Computed values

We ran ωB97M-V//r2SCAN+rVV10 on the reaction OH* + ethanedithiol → C2H5S2* + H2O (ethanedithiol = 1,2-ethanedithiol) on amorphous SiO$_2$ with 4.1 OH/nm² (cell footprint 1.45 nm²) (remark: r2SCAN+rVV10 missed its lab check on barriers; one patch of a glass that a learned potential made; the slab has a lower form) and found that its activation barrier (from the adsorbed state) is 1.82 eV and its transition-state energy (relative to the separated reactants) is 0.94 eV.
We ran HSE06-D3(BJ)//r2SCAN+rVV10 on the reaction SiH2Br2(g) → SiH2Br* + Br* (dissociative adsorption) at two bonded surface atoms (bare Si and bare Si) on (110)-oriented Si with an otherwise H-saturated surface (calculated in a cell of 1.25 square nanometers) (remark: r2SCAN+rVV10 missed its lab check on barriers) and found that its activation barrier (from the adsorbed state) is 0.00 eV, its transition-state energy (relative to the separated reactants) is -0.69 eV, its reverse barrier is 2.10 eV and its overall barrier (largest rise from any state to a later one) is 0.00 eV.